DFT results

formula; system; method; remark; result
beta-Ga2O3 (010) (clean surface); "Si atom (in C4H12NSi; bonded to N and 2 C, and to O of the surface) of reacted SiMe2(NMe2)2 (split into C4H12NSi (on Ga and O) and C2H6N (on Ga)), adsorbate coverage of 0.73 per nm²"; PBEsol ΔSCF on r²SCAN+rVV10 geometries; "not checked against measurements; the surface is metastable, as it has a lower form; other products may be lower"; Si 2p3/2 BE shift vs. Si bonded to 2 N and 2 C in Me2Si(NMe2)2(g) 1.65 eV
bare, unpassivated (111) Cu2O; "Si atom (in H8NSi3; bonded to 3 H and N, and to Cu of the surface) of reacted trisilylamine (split into H8NSi3 (on Cu and O) and H (on Cu)), adsorbate coverage of 0.81 per nm²"; r²SCAN ΔSCF on r²SCAN+rVV10 geometries; "not checked against measurements; another termination may be more stable; the surface is metastable, as it has a lower form; other products may be lower"; "Si 2p3/2 core-level shift with respect to gaseous SiH3(NSi2H6) (its Si bound to 3 H and N) -0.50 eV; initial-state term of the Si 2p3/2 core-level shift versus Si with 3 H and N neighbours in SiH3(NSi2H6) vapour 1.50 eV; screening contribution to the Si 2p3/2 CLS relative to gas-phase SiH3(NSi2H6) (Si bonded to 3 H and N) -2.00 eV"
pristine Si0.5Ge0.5(100) with buckled dimers in a p(2×2) arrangement; "Si atom (bonded to 3 H and N; one of 3 alike) of intact adsorbed trisilylamine, adsorbate coverage of 0.82 per nm²"; HSE06 ΔSCF on r²SCAN+rVV10 geometries; "not checked against measurements; one random arrangement of the alloy; at best metastable, as a reacted form is lower"; Si 2p3/2 core-level shift with respect to gaseous SiH3(NSi2H6) (its Si bound to 3 H and N) -0.51 eV
bare Ir(111); "Si atom (in a molecule with no bond to the surface; bonded to 3 H and N) of intact adsorbed SiH3(NiPr2), coverage 0.98 per nm²"; PBEsol ΔSCF on r²SCAN+rVV10 geometries; "not checked against measurements; at best metastable, as a reacted form is lower; the hole is probably overscreened in this small cell"; ΔBE(Si 2p3/2) vs. Si bonded to 3 H and N in SiH3(NiPr2)(g) (adsorbate-free surface work function added) -0.27 eV